{"compound": "ordered MgS0.5Se0.25Te0.25", "space_group": "#121", "method": "PBEsol", "bulk modulus [GPa]": 49}
{"compound": "MgPtSi", "space_group": "#216", "method": "PBEsol", "bulk modulus [GPa]": 122}
{"compound": "AlIn2B2As5", "space_group": "Cm", "method": "PET-MAD-S 1.6 (machine-learned potential)", "bulk modulus [GPa]": 78}
{"compound": "ordered LiMg0.5Hg0.5N", "space_group": "#160", "method": "PET-OMat-S (machine-learned potential)", "bulk modulus [GPa]": 84}